DFT results

AlSc₄GeN₂ [P6̄m2, No. 187]
functional: r2SCAN
mean Bader charge on scandium atoms: 1.61 e
mean Bader charge on aluminum atoms: -1.20 e
mean Bader charge on germanium atoms: -1.25 e
mean Bader charge on nitrogen atoms: -1.99 e